| Compound | System | Theory | Remark | Solution energy with α-cristobalite consumed and monoclinic HfO2 released [eV per Si] | Change with doping in E_vac(high) − E_vac(low), with high and low denoting the faces as ranked before doping [eV] |
|---|---|---|---|---|---|
| substrate-free Hf0.5Zr0.5O2 film 6 cation layers thick, cut parallel to the (101) plane of the tetragonal P42/nmc crystal | indexed on a 3.6 × 3.6 × 5.2 Å cell, Hf and Zr in alternate planes, 1×2 cell, bare, doped with 1 Si for Hf per 90 Å² cell, dopants in the second cation layer at the face with the lower vacuum level before doping | PBEsol on r2SCAN+rVV10 geometries | not checked against measurements | 0.553 | 0.18 |